β-silicon nitride, Zr atom occupying a Si lattice site (Zr_Si), total spin moment of 1 μB in the -1 charge state and 0 μB in the -2 charge state by HSE06 (remark: such energies were too low in their lab check) → vertical photoionization energy (electron release from charge -2) 2.19 eV, vertical emission energy if radiative (hole capture at charge -2) 3.57 eV
alpha-quartz SiO2 (space group P3221), interstitial Fe, net spin 3 μB at charge -1 and 2 μB at charge -2, in a metastable form at charge -2 by DD-r2SCAN (remark: such values missed their lab check) → vertical photoionization energy (electron release from charge -2) 2.60 eV, vertical emission energy if radiative (hole capture at charge -2) 7.98 eV
monoclinic HfO2 (space group P21/c), Br on O's site, on the O site with 3 Hf neighbours at a mean 2.08 Å, net spin 0 μB at charge +1 and 1 μB at charge 0 by HSE06 (remark: such energies were too low in their lab check) → vertical photoionization energy (electron release from charge 0) 1.42 eV
InGaZnO4 (space group P2/m), Sn on In's site next to a vacancy of O, with its cations ordered, on the In site with 6 O neighbours at a mean 2.19 Å and the O site with 1 Ga + 3 In neighbours at a mean 2.15 Å, net spin 0 μB at charge +3 and 1 μB at charge +2, in a metastable form at charge +2 by r2SCAN (remark: one charge is never the lowest (negative U); the pair isn't bound at some charges; such energies were too low in their lab check) → vertical photoionization energy (electron release from charge +2) 1.31 eV, vertical emission energy if radiative (hole capture at charge +2) 0.48 eV
monoclinic ZrO2 (space group P21/c), Cr on Zr's site, net spin 1 μB at charge +1 and 2 μB at charge 0 by r2SCAN (remark: the host also self-traps holes; such energies were too low in their lab check) → vertical photoionization energy (hole release from charge +1) 1.72 eV
silicon, substitutional Au dopant adjacent to a H interstitial (Au_Si–H_i), total spin moment of 1 μB in the -1 charge state and 0 μB in the -2 charge state by DD-r2SCAN (remark: such values missed their lab check) → vertical photoionization energy (electron release from charge -2) 0.27 eV, vertical emission energy if radiative (hole capture at charge -2) 0.88 eV
4H-silicon carbide, B interstitial (B_i), spin-polarized, total moment 0 μB at charge state +3 and 1 μB at charge state +2, not the lowest-energy structure but a metastable one at charge state +2 by HISS (remark: such values missed their lab check) → vertical photoionization energy (electron release from charge +2) 2.97 eV, vertical emission energy if radiative (hole capture at charge +2) 0.71 eV
alpha-Al2O3 (space group R-3c), vacancy of O, net spin 1 μB at charge -1 and 0 μB at charge -2 by HISS (remark: one charge is never the lowest (negative U); such values missed their lab check) → vertical photoionization energy (electron release from charge -2) 2.42 eV, vertical emission energy if radiative (hole capture at charge -2) 7.02 eV